Computed values

With MACE-MPA-0 (machine-learned potential), we obtain for TaVCo₆ (space group Pmm2, no. 25) (remark: without LO-TO splitting) a highest zone-center phonon of 253 cm-1.